Calculated properties

## CH3OH adsorbate on the Mo(321) slab with a pre-existing adlayer of 2.4 Cp rings/nm², 1.67 nm² cell
optB88-vdW//rev-vdW-DF2 results
remark: the same calculation in rev-vdW-DF2 missed its lab check on clean surfaces; the layer has a lower arrangement that the search missed; the clean surface's cell may differ in width
change in adsorption energy relative to the clean surface (positive = weaker binding): 0.37 eV

## WSi2 [I4/mmm], free-standing 1.14 nm thick (110) film, 5 atomic layers, with 5.6 N atoms/nm² adsorbed in an ordered layer on the top face
PBEsol on rescaled r2SCAN geometries results
density of states at the Fermi energy per conductor atom: 0.541 states/(eV atom)

## initially bare α-Al2O3(1-102), after replacing 0.8 O per nm² by S, reaction O(surface) + 1/2 S2(g) → S(surface) + 1/2 O2(g), 1.22 nm² cell
rev-vdW-DF2//r2SCAN+rVV10 results
remark: not checked against measurements
average reaction energy from zero to this coverage: 2.27 eV

## bare W(110), C atom (bonded to 3 H and N; one of 2 alike) of intact adsorbed HNMe2, coverage 0.88 per nm²
r2SCAN ΔSCF on r2SCAN+rVV10 geometries results
remark: not checked against measurements
core-level C 1s binding-energy shift (relative to C bonded to 3 H and N in gaseous HNMe2, after adding the adsorbate-free surface's work function): -0.73 eV
initial-state part of the C 1s shift (relative to C bonded to 3 H and N in gaseous HNMe2, after adding the adsorbate-free surface's work function): 1.82 eV
final-state (screening) part of the C 1s shift (relative to C bonded to 3 H and N in gaseous HNMe2, after adding the adsorbate-free surface's work function): -2.55 eV

## tetragonal (P42/nmc) Hf0.75Zr0.25O2 with Mg on 3.12% of the cation sites and compensating vacancies on 1.56% of the O sites, stress-free, one quasi-random Hf23Zr8MgO63 cell
r2SCAN+rVV10 results
effective number of nearest neighbors of Mg: 4.9
average first-shell bond length of Mg: 2.088 Å
effective number of nearest neighbors of Hf: 6.6
average first-shell bond length of Hf: 2.135 Å
effective number of nearest neighbors of Zr: 6.7
average first-shell bond length of Zr: 2.158 Å

## Ta2N [P-31m], Ca(Ta) defect
optB86b-vdW on r2SCAN geometries results
remark: not checked against measurements
Ca impurity formation energy, referenced to bulk Ca and bulk Ta: 1.31 eV

## V_O + NH complex near the a-La2O3/a-SiO2 interface, 0.5 Å into the amorphous La2O3 from interface 1
HSE06 hybrid DFT results
remark: one site in one model; the passivant doesn't stay bonded at the defect; includes a wider rearrangement of the stack; involves a charge at which the stack's own anions bond to each other; an unsure charge correction; its depth differs with its charge; this method missed its lab check
thermodynamic transition level ε(+5/+3) relative to the valence band maximum of amorphous La2O3: 1.51 eV

## reaction Cu(P(CH3)3)(Cp)* + H* → Cu(P(CH3)3)* + CpH* on Al/Cu-terminated η2-CuAl(001) (axes b < c < a)
RPBE//rev-vdW-DF2 results
remark: this method puts whole depositions too far uphill
ΔrE for separately adsorbed species: -1.08 eV

## pristine Ta(110) surface, reaction SiHMe3 → SiMe3* + H* (dissociative adsorption), 1.23 nm² cell
r2SCAN+rVV10 results
remark: this method missed its lab check on barriers; no saddle was found
activation barrier relative to the start of the reaction pathway: 0.00 eV

## a C dangling bond (backed by three Si) near the interface of SiO2 on the polar faces of 4H-SiC (model 3), 0.8 Å into the 4H-SiC from interface 2, the C face, (000-1), of 4H-SiC against SiO2, total charge +1, reaction: C-H + H in a bond of the channel → bare C + H2
HSE06 + transition-state theory with a kT/h prefactor results
remark: one path at one site in one model; the bonds that change differ from those named; this method missed its lab check
log10(kf/s⁻¹) with zero-point energy correction at 125 °C: -15.0
log10(kf/s⁻¹) with zero-point energy correction at 400 °C: -3.4
log10 k_−1 (k_−1 in s⁻¹, reverse step, ZPE-corrected) at 125 °C: 10.8
log10 k_−1 (k_−1 in s⁻¹, reverse step, ZPE-corrected) at 400 °C: 11.9

## gaseous In(OH)3, name: trihydroxoindium
binary-encounter-Bethe (BEB) theory on G0W0 levels//ωB97X-D3(BJ) results
remark: this method missed its lab check
peak electron-impact TICS: 10.3 Å²

## vapor-phase reaction of Pt(CH2CHCH2)2 with SiH3N(CH3)2 to form Pt(CH2CHCH2)(N(CH3)2) and SiH3CH2CHCH2
transition-state theory with Eckart tunneling on PBE0-D3(BJ)//ωB97X-D3(BJ) results
remark: not checked against measurements
common logarithm of the high-pressure limiting rate coefficient in cm³ molecule⁻¹ s⁻¹ at 100 °C: -29.2
common logarithm of the high-pressure limiting rate coefficient in cm³ molecule⁻¹ s⁻¹ at 200 °C: -26.5
common logarithm of the high-pressure limiting rate coefficient in cm³ molecule⁻¹ s⁻¹ at 300 °C: -24.7
common logarithm of the high-pressure limiting rate coefficient in cm³ molecule⁻¹ s⁻¹ at 400 °C: -23.5